compound & space group & case & method & remark & result \\
\hline
Ba₆PdN & C2/m & neutral barium vacancy (14-fold site), 32-atom cell & r2SCAN & - & largest shift of a host atom 0.452 Å \\
Y₂RuNi(110) & P4/mmm & 11.9 Å film & HSE06 & - & theoretical band gap 0.00 eV \\
TiNi2Cu & P4/mmm & neutral Cu-on-Ni antisite, 32-atom cell & r2SCAN & - & mean outward shift of the defect site's first shell of neighbours 0.019 Å; largest shift of a host atom 0.037 Å \\
beta-RbCO₂(010) & - & 16.9 Å film & r2SCAN & - & mean distance to the nearest neighbour 1.664 Å; distance between the film's outermost nuclei 15.26 Å; shortest distance between two atoms 1.222 Å \\
FeCo₃Ni₂ & C2/m & - & PBEsol & - & lattice constant a 10.74 Å; lattice constant b 2.455 Å; lattice constant c 4.931 Å; density 9.193 g/cm³; mean distance to the nearest neighbour 2.447 Å; β of the conventional cell 103.5 ° \\
SrAl₂P₂ & P6₃/mmc & neutral phosphorus vacancy, 40-atom cell, from the pure elements & PBEsol & - & defect formation energy 3.36 eV \\
TaPd2 & Immm & Cr substituting for Pd, 1 in 18 & r2SCAN & doubtful & substitution energy 1.43 eV \\
SrAu3Sn2 & C2/m & (110) surface, 9.2 Å film & r2SCAN & - & mean distance to the nearest neighbour 2.812 Å; distance between the film's outermost nuclei 8.231 Å; shortest distance between two atoms 2.671 Å \\